- Si [Fd-3m], interstitial Na at the perfect 60° dislocation, Burgers vector 1/2⟨110⟩, line along ⟨110⟩, glide plane (111), core structure: glide set, with a 5/7 ring and its core atoms paired along the line, one defect per 15.4 Å of line: r2SCAN meta-GGA distance from Na to its nearest atom (in the bulk, charge +1) 2.51 Å, Löwdin charge of Na (in the bulk, charge +1) 0.76 e